## Co-Sn-Pb compound Co2Sn3Pb (Fmm2, no. 42)
r2SCAN results
mean bond length at the Pb site for 15-fold coordination: 3.181 Å

## Mo-Sn-Pb compound MoSnPb (Ima2, no. 46)
r2SCAN results
mean bond length at the Pb site for 15-fold coordination: 3.344 Å